DFT results

[optB88-vdW//rev-vdW-DF2] surface step cyclo[CH(SiI)CHCHCHCH]* → (Cp)* + SiI* on the Si-terminated C54-TiSi₂(111) surface (remark: not checked against measurements; the surface itself rearranges): reaction energy E_rxn, non-interacting separate adsorbates = -0.17 eV
[r2SCAN ΔSCF] In-Ga-Zn oxide (amorphous, 3:1:1 metal atomic ratio), In atom (with a share of the trapped electrons; neighbours O at 2.21, 2.27, 2.40 and 2.50 Å; nearest metal Zn at 2.63 Å; 2.54 Å from the defect) at interstitial H (charge -1; as a hydroxyl; nearest metals In at 2.5 Å, Zn at 2.7 Å, In at 2.7 Å, In at 2.8 Å and Zn at 3.1 Å) (remark: not checked against measurements; a learned potential made the glass; it may ionize in a larger cell; metals trap two of the electrons, and in HSE06 such forms are almost never as stable as charge +1; without the cell's charged background, about 0.2 eV higher per unit of positive charge): In 3d chemical shift in binding energy, referenced to the average of all In sites in the defect-free film = -0.45 eV
[DFT (PBEsol)] single iridium atom on the (110) face of rhodium (remark: the same calculation in r2SCAN+rVV10 missed its lab check on metal adatoms; functionals disagree on its spin): E_ads (vs. isolated atom, negative = bound) = -7.211 eV
[r2SCAN+rVV10] OH-terminated amorphous TiO₂ (4.1 OH nm⁻²), reaction [C6H5N]H* + Ru(EtCp)2 → [C6H5N]Ru(EtCp)* + EtCpH (Ru(EtCp)2 = bis(ethylcyclopentadienyl)ruthenium) at a full inhibitor layer of aniline (bound by aniline + OH* → C6H6N* + H2O; 2.7 per nm²), less one molecule per cell,, in-plane cell area 1.46 nm² (remark: not checked against measurements; one patch of a glass that a learned potential made; the separated products may be too high): reaction energy between isolated reactants and isolated products = 1.05 eV
[r2SCAN meta-GGA] In-Ga-Zn oxide (amorphous, 2:2:1 metal atomic ratio), In atom (with a share of the trapped electrons; neighbours O at 2.15, 2.17 and 2.36 Å; nearest metal Ga at 2.69 Å; 3.96 Å from the defect) at interstitial H (charge -1; as a hydroxyl; nearest metals Zn at 2.5 Å, Ga at 2.5 Å, In at 2.7 Å, Ga at 2.8 Å and Ga at 2.8 Å) (remark: such values missed their lab check, which had only other elements; a learned potential made the glass; metals trap two of the electrons, and in HSE06 such forms are almost never as stable as charge +1; the sign means little, as η is near 1): C_Q(¹¹⁵In) = 366 MHz, electric-field-gradient (EFG) asymmetry η = 0.90
[r2SCAN+rVV10] orthorhombic (Pca2_1) Hf₀.₅Zr₀.₅O₂(001) ferroelectric capacitor with C-terminated TaC(111) electrodes at zero bias, 8 cation planes thick, ordered alloy, rock-salt TaC strained to fit the film, single domain, polarization counted from cubic fluorite (remark: not checked against measurements; an electrode reconstructed; an interface reacted): out-of-plane polarization P_z of the film's central structure, evaluated at zero field with cubic fluorite as the reference = 60.4 μC/cm2, electric displacement D at the film center = 60.9 μC/cm2, out-of-plane strain ε_zz in the middle of the film (vs. bulk at the same in-plane lattice constants) = -0.6 %
[B3LYP-D4/C-PCM] the first transition state in the aqueous cleavage of the Ge-O bond of Ge(OH)3-OSiH3 (a cluster model of SiGe's oxide) by water (helped by NH3), 3 further explicit waters, etchant at 1 mol/L, associative path; at this point: Ge-O forms and H transfer: germanium–oxygen separation along the bond to the leaving group = 1.834 Å, magnitude of the unstable-mode frequency = 208 cm-1, incipient Ge–O bond length = 2.159 Å, angle between the forming bond and the leaving-group bond = 175 deg
[r2SCAN (VASP)] gallium monoarsenide (GaAs) (F4̄3m, no. 216), P_As at the (111) intrinsic stacking fault, charge state 0, relative to its bulk site (remark: not checked against measurements): site energy E_site in hexagonal (ABA) stacking at a distance of 0.4 Å from the central plane of the fault in the anion-face direction = 0.008 eV, site energy at 2.9 Å from the fault center toward the cation face (hexagonal stacking) = 0.008 eV, relative energy of the site in a cubic-stacked layer 3.7 Å from the fault centre towards the anion-terminated face = 0.000 eV, relative energy of the site in a cubic-stacked layer 10.2 Å from the fault centre towards the anion-terminated face = 0.000 eV
[ωB97M-V/SMD//B3LYP-D4 with 12 explicit outer waters] [Ag(C₃H₄N₂)(H₂O)₂]⁺(aq), T-shaped, singlet, ligand bound by 1 ring N, protonated at ring N; ligand, in any protonation state: imidazole: intrinsic atomic orbital charge summed over the explicit outer waters = 0.23 e
[r2SCAN+rVV10] Ag(111) surface carrying 3.5 adsorbed chlorine atoms per nm², with no termination before adsorption, 0.86 nm² slab cell (remark: this method missed its lab check on level shifts): work function = 5.52 eV, work function change upon surface modification = 1.02 eV
[ωB97X-D3(BJ)] gaseous Ru(CO)3(PMe3)⁺, doublet, cation of: tricarbonyl(trimethylphosphine)ruthenium: PMe3 Hirshfeld spin population = 0.01
[ωB97M-V//r2SCAN+rVV10] YF₃(010) surface, reaction Y* + 3 F* + H2(g) → Y vacancy + YHF2(g) + HF(g) at a top Y atom (originally bonded to 8 F), 1.66 nm² slab cell (remark: r2SCAN+rVV10 missed its lab check on which materials etch): overall reaction energy, normalized per atom removed = 8.94 eV
[r2SCAN+rVV10] isolated slab with 5 metal-atom layers built from bulk P42/nmc HfO₂ in the (101) orientation, Miller indices referred to a 3.6 × 3.6 × 5.2 Å cell, 4 HF adsorbed per 45 Å² surface cell on each side (remark: not checked against measurements; it may have no barrier to the lower form; sensitive to the arrangement of H; only metastable): effective coordination number (ECoN) of cation layer 1 from the higher-vacuum-level surface = 6.3, effective coordination number (ECoN) of cation layer 2 from the higher-vacuum-level surface = 6.3, effective coordination number (ECoN) of cation layer 3 from the higher-vacuum-level surface = 6.6, effective coordination number (ECoN) of cation layer 4 from the higher-vacuum-level surface = 6.3, effective coordination number (ECoN) of cation layer 5 from the higher-vacuum-level surface = 6.3
[rev-vdW-DF2] Si(110) slab with H atoms on the remaining surface sites, band of the Si-H stretch of SiH bonded to three Si (2 modes per cell) at the reacting site before the step SiH3* → SiH* + H2(g) (at two bonded surface atoms (Ge-SiH3 and Ge-H)), 1.3 nm² per periodic cell: bond length averaged over the stretching bonds = 1.507 Å
[rev-vdW-DF2] the reaction Al(CH3)2ClF* → Al(CH3)2F* + Cl* on Al-terminated Al3Ta(110) (remark: this method missed its lab check): activation energy (E_a) relative to the adsorbed reactant state = 0.64 eV
[HSE06 on r2SCAN geometries] In-Ga-Zn oxide (amorphous, 4:1:1 metal atomic ratio), O atom (bonded to 3 In and 1 Zn; 2.47 Å from the defect) at an O vacancy (charge +2; the missing O was bonded to 4 In; nearest metals In at 2.3 Å, In at 2.3 Å, In at 2.5 Å, In at 2.6 Å and Ga at 3.7 Å) (remark: such values missed their lab check; a learned potential made the glass): ¹⁷O quadrupolar coupling constant C_Q = -2.38 MHz